Within HSE06-D3(BJ)//r²SCAN+rVV10, the reaction O-AlMe2* + H2 → O-AlHMe* + CH4 (co-reactant's ligand exchange; following O-H* + AlMe3 → O-AlMe2* + CH4; the grafted Al is bonded to one O and one OH of the surface) on SiO₂(101) (α-cristobalite, 4.9 single silanols/nm²) (lateral cell size 1.63 nm²) (remark: r2SCAN+rVV10 missed its lab check on barriers) is found to have an activation energy Ea measured from the adsorbed state of 1.69 eV, a transition state energy ETS referenced to the non-interacting reactants of 1.62 eV and a reverse activation barrier Ea,r with respect to the adsorbed products of 1.38 eV.